First-principles data

## interstitial H in amorphous Sn-Zn oxide (Sn:Zn = 1:2), 154-atom sample no. 2
HSE06 + transition-state theory with r2SCAN prefactors results
remark: a learned potential made the glass; the activation energy is too high, to judge by measurements on In-Ga-Zn oxides
trap-limited defect diffusivity at 100 °C as log10(D in cm²/s), EF at the CBM, trapping in charge state -1: -16.1
trap-limited defect diffusivity at 200 °C as log10(D in cm²/s), EF at the CBM, trapping in charge state -1: -12.7
trap-limited defect diffusivity at 300 °C as log10(D in cm²/s), EF at the CBM, trapping in charge state -1: -10.5
trap-limited defect diffusivity at 400 °C as log10(D in cm²/s), EF at the CBM, trapping in charge state -1: -9.0

## H at an interstitial site in amorphous In-Si-Zn oxide (In:Si:Zn = 3:1:2 at. ratio), 145-atom sample no. 2
r2SCAN + transition-state theory results
remark: a learned potential made the glass; the activation energy is too high, to judge by measurements on In-Ga-Zn oxides
log₁₀ Dq (cm² s⁻¹), q = +1, at 100 °C: -18.2
log₁₀ Dq (cm² s⁻¹), q = +1, at 200 °C: -14.7
log₁₀ Dq (cm² s⁻¹), q = +1, at 300 °C: -12.5
log₁₀ Dq (cm² s⁻¹), q = +1, at 400 °C: -11.0